crystal  system  theory  remark  E_mix (reference: Bi2Te3 and Bi2S3 sheets of the same type) [meV atom⁻¹]
ordered Bi2Te0.5S2.5  2D form  r2SCAN  doubtful: it includes the strain energy of another functional's geometry  53.78
Bi4Te3S3  sheet  PBEsol  -  43.01
Bi4Te5S  sheet  HSE06  doubtful: it includes the strain energy of another functional's geometry  18.80
Bi2Te2S  sheet  PET-OMat-S (machine-learned potential)  -  27.31